| formula | symmetry | case | functional | remark | substitution energy [eV] |
|---|---|---|---|---|---|
| TiGeN2O | #9 | Al atom occupying a Ge lattice site (Al_Ge), 1/6 substitution | MACE-MPA-0 (machine-learned potential) | - | -2.52 |
| ferroelectric orthorhombic hafnium oxide | - | Ca atom occupying a Hf lattice site (Ca_Hf), 1/8 substitution | DFT-HSE06 | doubtful | 7.22 |
| Sr2CaLaIr | P4/mmm | Ni substituting for Ir, 1 in 6 | DFT-r2SCAN | - | 1.13 |
| VAg2AsO6 | #2 | Ti atom occupying a vanadium lattice site (Ti_V), 1/4 substitution | DFT-PBEsol | - | -0.54 |
| IrGe4 | P3121 | Mo substituting for Ge (site 1 of 3), 1 in 24 | DFT-r2SCAN | - | 0.88 |
| 2H-TaS2 | P63/mmc | La substituting for Ta, 1 in 8 | rVV10 | - | 0.83 |
| Sn2Al3RhLa3 | #157 | Ge atom occupying a Sn lattice site (Ge_Sn), 1/6 substitution | DFT-HSE06 | doubtful: it includes the strain energy of another functional's geometry | -0.19 |
| Mo2SeTe3 | #1 | I atom occupying a Se lattice site (I_Se) (site 1 of 2), 1/4 substitution | vdW-DF2 | doubtful: it includes the strain energy of another functional's geometry | 0.97 |
| PdCu6Zn | P-6m2 | Sn substituting for Zn, 1 in 6 | optB88-vdW | doubtful: it includes the strain energy of another functional's geometry | 0.75 |
| Ge2Si3C3 | Pm | B substituting for C (site 1 of 3), 1 in 12 | SevenNet-l3i5 (machine-learned potential) | - | -0.39 |
| MoLiS2 | #2 | Se atom occupying a S lattice site (Se_S) (site 3 of 4), 1/24 substitution | DFT-HSE06 | doubtful: the cell isn't fully relaxed | 0.48 |
| YB6 (yttrium hexaboride) | #221 | Ru atom occupying an Y lattice site (Ru_Y), 1/8 substitution | DFT-r2SCAN | - | 4.98 |